{"compound": "molybdenum (Mo)", "space_group": "Im-3m", "system": "(100) cleavage through a layer of substitutional Cd on Mo sites, 2.52 Cd atoms/nm² (1 per 4 primitive surface cells), charge-neutral supercell, cleaved between atomic layers 1.58 Å apart, Cd on the relaxed cleavage surface", "method": "r2SCAN", "remark": "r2SCAN probably overstates the clean faces' magnetism", "work function (of the face with Cd) [eV]": 3.90}